DFT results

formula  symmetry  method  absolute value of eQV_zz/h at the titanium nucleus [MHz]  highest pure quadrupole resonance frequency of titanium [MHz]  electric field gradient V_zz at P [×10²¹ V/m²]  phosphorus electric field gradient (EFG) asymmetry parameter
ScTiP  Pnma, no. 62  r²SCAN  6.30  1.30  1.67  0.24